Computed values

* orthorhombic zinc tin nitride in #33, temperature: 300, doping: 20: r²SCAN ratio of the best axis's peak power factor with electrons at 300 K to the worst axis's at that doping 1.1, complexity factor with 10²⁰ holes per cm³ at 300 K 1.7, ratio of the best axis's peak power factor with holes at 300 K to the worst axis's at that doping 1.1